First-principles data

Compound	Case	Theory	Remark	Difference in zero-point energy between the product and the separated reactants (product minus reactants) [eV]
bare Al(111)	reaction RuO4 → RuO3* + O* (dissociative adsorption), 1.10 nm² cell	r²SCAN+rVV10	other bonds change too	0.03